Formula & Symmetry & System & Functional & Remark & Result \\
\hline
elementary step SiH$_{2}$Cl* + * → SiHCl* + H* on Mo$_{5}$Si$_{3}$(110) with Si termination & - & - & r²SCAN+rVV10//rev-vdW-DF2 & the same calculation in rev-vdW-DF2 missed its lab check & activation barrier from the adsorbed reactant 0.80 eV \\
oxidative reaction of H$_{2}$O$_{2}$ with the Si–H bond of the silicon model cluster Si(SiH$_{3}$)(OH)$_{2}$–H in aqueous medium & - & 3 more waters included explicitly, 1 mol dm⁻³ etchant, oxidation proceeds stepwise & DLPNO-CCSD(T)/CBS//B3LYP-D4 plus ωB97M-V/SMD solvation & this method missed its lab check; in ωB97M-V/SMD it lies below a neighboring minimum, so is no barrier from that side & Gibbs energy of the first transition state relative to the separated reactants (Si-O forms and H transfer, 25 °C) 76.6 kJ/mol \\
amorphous SiO2 with 4.1 OH per nm² & - & HfI4 adsorbed on a full inhibitor layer of butylphosphonic acid (bound by BuPO3H2 + OH* → PC4H10O3* + H2O; 3.4 per nm²), 1.45 nm² cell, gas at 10 Pa & transition-state theory on HSE06-D3(BJ)//r²SCAN+rVV10 & not checked against measurements; one patch of a glass that a learned potential made; the slab has a lower form; with estimated vibrations & log10 of the equilibrium fractional coverage by the intact molecule, ignoring reactions (250 °C) 0.0 \\
Y-substituted TiO$_{2}$ in the brookite phase (2 Y replacing Ti, 1 O vacancy, 16-f.u. cell) & - & lowest-energy configuration found, zero stress & r²SCAN+rVV10 & this method missed its lab check; the rutile cell is partly reconstructed; the rutile cell can't hold a distortion that may lower it; the brookite cell is partly reconstructed; these methods wrongly put other TiO2 phases below rutile; the brookite cell's phonons weren't tested & energy relative to the rutile phase -22.1 meV per formula unit \\
F/InP(110) with 8.2 F atoms nm⁻² adsorbed on the originally clean surface & - & removal of one surface atom as PF3(g), A = 1.47 nm² per surface cell & r²SCAN+rVV10 & not checked against measurements; a rebuilt layer, which a real surface needn't reach; an upper bound & removal energy (at the easiest site found, with any ligands taken from the surface) 1.60 eV \\
bromellite (BeO) & - & H$_{i}$ defect, -1 charge state, 1 × 10²⁰ defects per cm³, excluding scattering by free carriers, isotropic average & PBEsol (partly with r²SCAN force constants) + T-matrix and Boltzmann transport & the same calculation in r2SCAN missed its lab check on dopants that give free carriers; the defect's scattering is probably a little low & lattice thermal conductivity at 300 K (with only the defect's force-constant change, as if it had no mass) 210 W/(m K) \\
clean (111) surface of copper & - & H2 adsorbed on a full inhibitor layer of iodoethane (bound by EtI → C2H5* + I*; 2.7 per nm²), slab cell with a surface area of 1.48 nm² & transition-state theory on rev-vdW-DF2//r²SCAN+rVV10 & r2SCAN+rVV10 missed its lab check on layers' densities and losses & log10 of the rate constant of molecular desorption in s⁻¹ (150 °C) 12.3; log10 of the rate constant of molecular desorption in s⁻¹ (250 °C) 12.2; log10 of the rate constant of molecular desorption in s⁻¹ (350 °C) 12.1; log10 of the rate constant of molecular desorption in s⁻¹ (450 °C) 12.1 \\
free-standing (001) slab of polar orthorhombic (Pca21) Hf$_{0.5}$Zr$_{0.5}$O$_{2}$ with 6 cation layers & - & polar axis c, Hf and Zr in alternate planes, 1×2 cell, with 2 × (OH⁻ added on the positive face and H⁺ added on the negative face), doped with 2 N for O and 1 O vacancy per 53 Å² cell, dopants in the middle layers & r²SCAN+rVV10 & not checked against measurements; includes the doped film's leaving its phase & solution energy (taking up NH3 and giving off H2O) 2.769 eV per N \\
I41/amd TiO$_{2}$ (anatase) as a freestanding (110) slab 6 cation layers thick & - & before adsorption & r²SCAN+rVV10 & not checked against measurements & effective coordination number in cation layer 1 (counted from the surface, mean of both faces) 4.0; effective coordination number in cation layer 2 (counted from the surface, mean of both faces) 5.3; effective coordination number in cation layer 3 (counted from the surface, mean of both faces) 5.8 \\
Ga$_{2}$O$_{3}$ & C2/m & β-Ga2O3 type, monoclinic angle 104°, a > c > b & GGA-PBEsol & - & lattice constant a 12.291 Å; lattice constant b 3.052 Å; lattice constant c 5.816 Å; cell angle β 103.7 degrees \\
gas-phase dissociative ionization e⁻ + TeMe(SMe) → Te(SMe) + CH3⁺ + 2 e⁻ & - & - & CCSD(T)//ωB97X-D3(BJ) & not checked against measurements & thermochemical threshold energy at 0 K 11.94 eV \\
non-crystalline In–Ga–Zn oxide with [In]:[Ga]:[Zn] = 5:1:6 & - & In atom (neighbours O at 2.12, 2.13, 2.15, 2.16 and 2.20 Å; nearest metal Zn at 3.05 Å; 2.19 Å from the defect) at an O vacancy (charge +2; the missing O was bonded to 1 In, 1 Ga and 2 Zn; nearest metals In at 2.2 Å, Zn at 2.6 Å, Zn at 2.8 Å, Ga at 2.9 Å and Zn at 3.0 Å) & r²SCAN & not checked against measurements; a learned potential made the glass; the structure isn't a minimum in HSE06; without the cell's charged background, about 0.2 eV higher per unit of positive charge; with the core hole its sign may differ & initial-state In 1s binding-energy shift (relative to its element's mean in the defect-free film) 0.61 eV; initial-state In 1s binding-energy shift (relative to the same atom without the defect) 0.69 eV \\
oxygen vacancy (V_O) close to the interface between amorphous HfO$_{2}$ and amorphous InGaZn$_{4}$O$_{7}$ & - & a-HfO$_{2}$ side, 5.4 Å from interface 1, site with 3 Hf nearest neighbors & HSE & one site in one model; one charge is only metastable; the defect moves or rebonds away from this site; not converged with the cell's size; a lower structure may be missing; this method missed its lab check; includes rebonding & vertical level above valence band of amorphous InGaZn4O7 (charge +1 to +2) 1.67 eV; mass-weighted displacement ΔQ between the charge states (+2/+1) 17.8 amu^½ Å \\
Zn-Ge co-doped wurtzite AlN with 8.33% Zn and 8.33% Ge on the cation sites & - & zero external stress, random alloy modelled by one Al$_{40}$Zn$_{4}$Ge$_{4}$N$_{48}$ SQS & r²SCAN+rVV10 & - & mean Bader charge of Al 2.50 e; mean Bader charge of Zn 1.10 e; mean Bader charge of Ge 2.07 e; mean Bader charge of N -2.35 e \\
4H-SiC & P63mc & Co on Si's site, in its lowest form at each charge & HSEsol & not checked against measurements & lowest principal value of the elastic dipole (positive if it expands the crystal) (charge 0) -1.9 eV; middle principal value of the elastic dipole (positive if it expands the crystal) (charge 0) -1.9 eV; highest principal value of the elastic dipole (positive if it expands the crystal) (charge 0) 7.5 eV \\
HI on the bare cobalt (0001) surface & - & molecular adsorption, coverage 1.19 nm⁻² & vdW-DF2 & the same calculation in r2SCAN+rVV10 missed its lab check; at best metastable, as a reacted form is lower in r2SCAN+rVV10 & adsorption energy (negative if bound) -0.25 eV \\